Computed values

Task: estimate the transition-state theory on rev-vdW-DF2//r2SCAN+rVV10 result for MoCl5 adsorbed on a full inhibitor layer of acetylacetone (enol) (bound by Hacac + OH* → C5H7O2* + H2O; 3.3 per nm²) on amorphous HfO2 with 6.7 OH/nm² (surface cell area 1.19 nm², p = 10 Pa) (remark: not checked against measurements; an electron may have moved between the precursor and the surface; one patch of a glass that a learned potential made; the adsorbed precursor is ionized, so this holds only at about one per cell; with estimated vibrations).
Answer: log10 θeq of the intact molecule at 400 °C, neglecting reactions -7.1

Q: What does optB88-vdW//r2SCAN+rVV10 give for bis(ethylcyclopentadienyl)ruthenium adsorbed on a full inhibitor layer of butylsilane (bound by SiH3(nBu) → SiC4H11* + ½ H2; 5.6 per nm²), less one molecule per cell, on bare (100) face of TiN (1.78 nm² supercell) (remark: not checked against measurements)?
A: The adsorption energy of the intact molecule, negative when bound is -0.84 eV.

Q: What does transition-state theory on HSE06-D3(BJ)//r2SCAN+rVV10 give for RuO4 adsorbed on a full inhibitor layer of (dimethylamino)dimethyl(octyl)silane (bound by SiMe2(nOct)(NMe2) + H* → SiC10H23* + C2H7N; 2.8 per nm²) on amorphous SiO2 with 4.1 OH/nm² (1.45 nm² supercell) (remark: not checked against measurements; one patch of a glass that a learned potential made; the slab has a lower form; with estimated vibrations)?
A: The activation energy for molecular desorption from the Arrhenius equation at 250 °C is 0.51 eV, the log10 of the molecular desorption rate constant in s⁻¹ at 150 °C is 9.3, the log10 of the molecular desorption rate constant in s⁻¹ at 250 °C is 10.5 and the log10 of the molecular desorption rate constant in s⁻¹ at 350 °C is 11.2.

Q: What does RPBE//r2SCAN+rVV10 give for the reaction C3H7O* + H2 → iPrOH + H* at a full inhibitor layer of isopropanol (bound by iPrOH → C3H7O* + ½ H2; 4.0 per nm²) on pristine W(110) (1.48 nm² supercell) (remark: r2SCAN+rVV10 missed its lab check on layers' densities and losses; a barrierless path may exist; a higher saddle may lie on the way)?
A: The energy of the transition state with respect to the separated reactants is 0.54 eV and the largest barrier from a minimum on the path itself is 1.48 eV.